Ba4TlIn3Sb4 [Cm, no. 8] by DFT (PBEsol) (remark: doubtful) => mean electronic relative permittivity 15.43, long-wavelength refractive index (mean over directions) 3.928